optPBE-vdW gives Ba2MoW5Se6 (Pm) a ΔH_mix relative to BaMo3Se3 (P63/m) and BaW3Se3 (P63/m) of -0.992 meV/atom.